DFT results

According to vdW-DF-cx, PdNiGe2 (P21/m) has a density of states within about 0.2 eV of the Fermi level of 0.347 states/eV per atom. According to PBEsol, ZrVGe<sub>2</sub> (Cmmm, no. 65) (at 5 GPa) has a density of states within about 0.2 eV of the Fermi level of 0.665 states/eV per atom and a mean Fermi velocity of 3.162 10⁵ m/s. At the r2SCAN level, Sn<sub>8</sub>ZnNi (C222, no. 21) (+1.5% biaxial strain in the (100) plane) shows a density of states within about 0.2 eV of the Fermi level of 0.455 states/eV per atom. According to PBE+rVV10L, ReSbBr (P-6m2, no. 187) has a density of states within about 0.2 eV of the Fermi level of 0.977 states/eV per atom, a spin polarisation near the Fermi level of 20.37 % and a largest spin moment on one atom of 1.024 μB. According to r2SCAN, MgCu2-type Pd<sub>2</sub>Ba (+2.4% biaxial strain in the (001) plane, other dimensions held) (remark: doubtful) has a density of states within about 0.2 eV of the Fermi level of 0.198 states/eV per atom. At the PBEsol level, scandium nitride (Fm-3m, no. 225) (+2% uniaxial strain along [111], other dimensions held) shows a density of states within about 0.2 eV of the Fermi level of 0.029 states/eV per atom, an energy relative to the unstrained cell of 5.703 meV/atom and a uniaxial stress, positive in tension of 8.588 GPa. At the LDA (VWN) level, Sn<sub>2</sub>Cu<sub>3</sub>Ag<sub>3</sub> (Pm, no. 6) shows a density of states within about 0.2 eV of the Fermi level of 0.255 states/eV per atom. According to AM05, niobium dioxide (I4<sub>1</sub>/amd, no. 141) has a density of states within about 0.2 eV of the Fermi level of 0.246 states/eV per atom.